DFT results

Compound, Space group, System, Method, Remark, Activation energy of diffusion at a fixed vacancy concentration [eV]
Ni2Al3, P-3m1, "Be migration by the vacancy mechanism, on Ni's site, paired with a vacancy of Ni", r2SCAN, "this method missed its lab check; the whole cell distorts, so it may depend on the cell's size; an upper bound", 2.67
TiSi₂, Cmcm, "vacancy-mediated migration of Cd, substituting for Si, with an Si vacancy partner, cell setting a < c < b", optB86b-vdW on r2SCAN geometries, the same calculation in r2SCAN missed its lab check, 0.62
RuAl, Pm-3m, "Os migration by the vacancy mechanism, on Al's site, paired with a vacancy of Al", optB86b-vdW on r2SCAN geometries, the same calculation in r2SCAN missed its lab check; an upper bound; a lower path may be missing; the vacancy wasn't relaxed in its final electronic state, 3.53
NbN, P6̄m2, "vacancy-mediated migration of Sb, occupying the N lattice site, associated with a missing N atom", r2SCAN, this method missed its lab check; a structure wasn't relaxed in its final electronic state, 3.72
V₂AlC, P6₃/mmc, "vacancy-mediated migration of Au, occupying the Al lattice site, associated with a missing Al atom", RPBE on r2SCAN geometries, the same calculation in r2SCAN missed its lab check, 0.70
NiAl, Pm3̄m, "vacancy-mediated migration of Y, occupying the Al lattice site, associated with a missing Al atom", RPBE on r2SCAN geometries, the same calculation in r2SCAN missed its lab check, 1.32
TaN, P6̄2m, "vacancy-mediated migration of Ni, occupying the Ta lattice site, associated with a missing Ta atom", r2SCAN, this method missed its lab check; may not be converged with the cell's size, 3.64
Nb₄N₃, I4/mmm, "vacancy-mediated migration of Zn, occupying the Nb lattice site, associated with a missing Nb atom", PBEsol on r2SCAN geometries, the same calculation in r2SCAN missed its lab check, 3.28
NbSi₂, P6₂22, "vacancy-mediated migration of Pt, occupying the Nb lattice site, associated with a missing Nb atom", r2SCAN, this method missed its lab check; an upper bound, 4.49
HfB2, P6/mmm, "Ir migration by the vacancy mechanism, on Hf's site, paired with a vacancy of Hf", RPBE on r2SCAN geometries, the same calculation in r2SCAN missed its lab check; may not be converged with the cell's size, 4.27
RuTi, Pm3̄m, "vacancy-mediated migration of Ni, occupying the Ru lattice site, associated with a missing Ru atom", optB86b-vdW on r2SCAN geometries, the same calculation in r2SCAN missed its lab check; an upper bound, 3.77
IrAl, Pm3̄m, "vacancy-mediated migration of Zn, occupying the Al lattice site, associated with a missing Al atom", RPBE on r2SCAN geometries, the same calculation in r2SCAN missed its lab check; an upper bound, 2.24
ZrB2, P6/mmm, "In migration by the vacancy mechanism, on Zr's site, paired with a vacancy of Zr", r2SCAN, this method missed its lab check; may not be converged with the cell's size, 5.06
RuSi, Pm3̄m, "vacancy-mediated migration of Fe, occupying the Si lattice site, associated with a missing Si atom", PBEsol on r2SCAN geometries, the same calculation in r2SCAN missed its lab check, 3.18
HfC, Fm-3m, "Ti migration by the vacancy mechanism, on Hf's site, paired with a vacancy of Hf", optB86b-vdW on r2SCAN geometries, the same calculation in r2SCAN missed its lab check; a lower path may be missing, 5.04
ZrC, Fm3̄m, "vacancy-mediated migration of Rh, occupying the Zr lattice site, associated with a missing Zr atom", PBEsol on r2SCAN geometries, the same calculation in r2SCAN missed its lab check; a lower path may be missing, 3.29
NbAl₃, I4/mmm, "vacancy-mediated migration of La, occupying the Al lattice site, associated with a missing Al atom", r2SCAN, this method missed its lab check, 1.27
Mo₃Al, Pm3̄n, "vacancy-mediated migration of Cr, occupying the Mo lattice site, associated with a missing Mo atom", optB86b-vdW on r2SCAN geometries, the same calculation in r2SCAN missed its lab check; an upper bound, 2.97
RhAl, Pm3̄m, "vacancy-mediated migration of Mg, occupying the Rh lattice site, associated with a missing Rh atom", optB86b-vdW on r2SCAN geometries, the same calculation in r2SCAN missed its lab check; an upper bound, 3.31